DFT results

When a surface N atom (bonded to 3 Ta, and to Hf of the adsorbate; level with the adsorbate-free surface's top heavy atom) beside the adsorbed product of the step N-H* + Hf(NMe2)4 → N-Hf(NMe2)3* + HNMe2 on θ-TaN(0001), with a full layer of NH in the places of the next N (adsorbate coverage of 1.12 per nm²) is calculated with r²SCAN+rVV10 (remark: an idealized termination; the program warned about the relaxation's electronic state; the product may have lower forms), the shortest bond length N-Ta is 2.04 Å, the longest bond length N-Ta is 2.09 Å and the bond length N-Hf (to the adsorbate) is 2.16 Å.